Computed values

Calculations on CuAu-ordered Al₀.₅In₀.₅As with LAK yield a mixing energy relative to InAs and AlAs in the F-43m structure of 22.34 meV/atom.